DFT results

* NaMoSiO5 [C2/c]: hybrid DFT (HSE06) calculated band gap 0.79 eV
* monoclinic BaF$_{12}$K$_{2}$V$_{3}$ [C2/m]: hybrid DFT (HSE06) calculated band gap 0.00 eV
* monoclinic AlGa$_{2}$O$_{6}$V [C2/c]: hybrid DFT (HSE06) calculated band gap 3.35 eV
* trigonal BaCaOsO6 [P312]: hybrid DFT (HSE06) calculated band gap 2.46 eV